Compound, Symmetry, Functional, Remark, Result
Cs2AgCeI6, Fm-3m, r²SCAN+U, -, VBM-referenced center of mass of the occupied Ce 4f partial DOS -0.05 eV; number of electrons in occupied 5p states per I atom 5.5; VBM-referenced center of mass of the occupied I 5p partial DOS -1.63 eV
Y2HfIr4Ge3, P-4m2, r2SCAN, -, density of states at the Fermi energy including spin-orbit interaction 0.40 per eV per atom
C30H30N2O16Y2, P-1, r²SCAN+rVV10, -, average Bader charge of N -1.31 e; average Bader charge of H 0.15 e; average Bader charge of Y 2.34 e; average Bader charge of C 0.46 e; average Bader charge of O -1.28 e
BaPdPt2Ga4, R-3m, r2SCAN, -, Pt–Ga nearest-neighbor distance 2.60 Å; Pd–Ga nearest-neighbor distance 2.64 Å; Ba–Ga nearest-neighbor distance 3.34 Å
BaCaMg, P4/nmm, r2SCAN, -, volume 45.4 Å³ per atom
Ac4ThP5, I4/m, r²SCAN+rVV10, -, width of the energy range where the principal components of Re ε differ in sign 0.00 eV; mean imaginary part of the interband dielectric function from 800 to 2500 nm 1.1
K2CaHgCl6, R3, r2SCAN, -, electronic band gap at the r2SCAN level without SOC 3.39 eV
ScMn6Ga6, Imm2, r2SCAN, -, largest sphere-integrated spin magnetic moment 3.27 μB; energy by which the best altermagnetic configuration is favored over the best non-altermagnetic one -63 meV per magnetic atom
Ni5Zn2, Cccm, r2SCAN, -, volume 11.6 Å³ per atom
K2CeSnSe4, P2/m, HSE06, "HSE06 closes the semilocal gap, though in our runs on magnetic salts it nearly always widened so narrow a gap, so its electrons may have settled in another state", magnitude of the largest Ce magnetic moment within atomic spheres 0.99 μB
Fe5NiPt6, Cmmm, r2SCAN, -, Ni-site μ_spin magnitude (incl. SOC) 0.92 μB; Pt-site μ_spin magnitude (incl. SOC) 0.44 μB; total spin moment (SOC included) 19.72 μB per formula unit
thortveitite-type cadmium pyrovanadate, -, r2SCAN, -, K_0 95 GPa
ordered W0.5Mo0.5, Imma, r2SCAN, -, average Bader charge of W -0.08 e; average Bader charge of Mo 0.08 e
Ca4HgBr8, C2/m, r²SCAN+rVV10, -, DOS effective mass m_d* of the conduction band 1.5 m_0; effective density of states in the conduction band at room temperature 4.4e+19 cm^-3; energy separation to the next conduction band 0.08 eV; hole mass 2.9 m_0; hole DOS effective mass 6.6 m_0; effective density of states at the valence band edge at room temperature 4.2e+20 cm^-3
Ba5Sc6O14, Cmc21, r²SCAN shifted to the HSE06 gap, -, n_a(589 nm) 1.87; refractive index n_b at 589 nm 1.85; refractive index n_c at 589 nm 1.87
CuZnP2O7, P-1, r2SCAN, -, stiffness matrix element C45 -5.7 GPa; stiffness matrix element C46 8.4 GPa; stiffness matrix element C56 -3.5 GPa